Calculations on a Ga atom (bonded to 4 O; 3.78 Å from the defect) at interstitial H (charge -1; as H on metal; nearest metals Ga at 1.7 Å, In at 2.0 Å, In at 2.7 Å, Ga at 3.1 Å and Ga at 3.1 Å) in a-InGaZnO₄ cooled at a rate of 270 × 10¹² K/s with r2SCAN (remark: such values missed their lab check; a learned potential made the glass; usually not the lowest form at this charge; the sign means little, as η is near 1) yield a quadrupole interaction constant C_Q of the ⁷¹Ga nucleus of 12.8 MHz and an electric-field-gradient (EFG) asymmetry η of 0.95.